DFT results

Compound & Functional & Result \\
\hline
single Zn-for-Ta substitution 3.7 Å deep in the N-terminated ε-TaN(10$\bar{1}$1) slab & rev-vdW-DF2 & height of Zn above the clean surface's top atoms -3.66 Å; displacement of Zn from the lattice site 0.06 Å; distance from Zn to the nearest N 2.18 Å; Bader charge of Zn 1.06 e; largest displacement of a host atom 0.13 Å \\
one zinc atom incorporated on the ruthenium sublattice of RuAl at 4.2 Å below the Al/Ru-terminated (110) face & rev-vdW-DF2 & height of Zn above the clean surface's top atoms -4.18 Å; displacement of Zn from the lattice site 0.04 Å; distance from Zn to the nearest Al 2.67 Å; distance from Zn to the nearest Ru 2.88 Å; Bader charge of Zn -0.40 e; largest displacement of a host atom 0.13 Å \\
Ru(10$\bar{1}$1) with one Ru atom 2.3 Å below the surface replaced by Zn & rev-vdW-DF2 & height of Zn above the clean surface's top atoms -2.34 Å; displacement of Zn from the lattice site 0.06 Å; distance from Zn to the nearest Ru 2.64 Å; Bader charge of Zn 0.33 e; largest displacement of a host atom 0.05 Å \\